Calculated properties

crystal & space group & system & functional & mean in-plane tensile surface stress [N/m] \\
\hline
Mg$_8$Ga & I4/mmm & (110) facet, terminated by 3 Mg over Mg$_2$Ga & r2SCAN & 0.6 \\